DFT results

Compound, Space group, System, Method, Remark, Result
NaGaZr2O6, "P4/mmm, tetragonal", -, MACE-MPA-0 (machine-learned potential), -, V/N 14.6 Å³ per atom
Al3BiAsSb, "P3m1, trigonal", -, r2SCAN, doubtful: the gap is so narrow that the bands may be inverted, effective mass of electrons 0.08 mₑ
ordered Sn0.5Si0.5C, "R3m, rhombohedral", "biaxial ε_∥ = +1.6%, (0001) plane", PET-OMAD-S (machine-learned potential), -, strain energy per atom 7.439 meV per atom; avg. in-plane stress (+ = tension) 5.524 GPa
Sc2YN3, P-3m1, -, PET-OMAD-S (machine-learned potential), -, V/N 12.2 Å³ per atom
PdCoSi2, "P2_1/m, monoclinic", -, MACE-MPA-0 (machine-learned potential), -, V/N 13.1 Å³ per atom
Zr2TiVSi4, "Pmmm, orthorhombic", at 2.5 GPa, PBE, -, DOS within ~0.2 eV of E_F 0.534 states/eV per atom
Ba2PbGeO6, "P4/mmm, tetragonal", -, PBEsol, -, V/N 13.8 Å³ per atom
Pt3NiAl4, R3, +1.5% uniaxial strain along [11-20], PET-OMat-S (machine-learned potential), -, V/N 14.4 Å³ per atom
KZnSb, "P6_3mc, hexagonal", -, r2SCAN+rVV10, doubtful: it includes the strain energy of another functional's geometry, E_f -0.37 eV atom⁻¹
Sn2GeSi5, Cm, -, LDA, without LO-TO splitting, highest optical phonon frequency at Γ 455 cm-1
scandium orthotantalate, "Pnc2, orthorhombic", -, r2SCAN, -, bulk modulus B_0 187 GPa
HfW3Si4, "Pmm2, orthorhombic", -, BLYP, doubtful: it includes the strain energy of another functional's geometry, E_f 0.13 eV atom⁻¹
Li2CoTiO4, P2/m, -, PBEsol, -, magnetic moment per atom 0.12 Bohr magnetons per atom
Cu4TiS4, "I-42m, tetragonal", "biaxial ε_∥ = -3%, (001) plane", PBE, -, "calculated direct gap E_g,dir 1.773 eV"
PbSiGe2, "P3m1, trigonal", -2.25% strain applied along the [0001] axis, LDA, -, DOS within ~0.2 eV of E_F 0.116 states/eV per atom
ordered Hf0.5Zr0.5N, "P-6m2, hexagonal", -, PET-OMAD-S (machine-learned potential), -, softest optical mode frequency at q = 0 (negative if unstable) 150.8 cm-1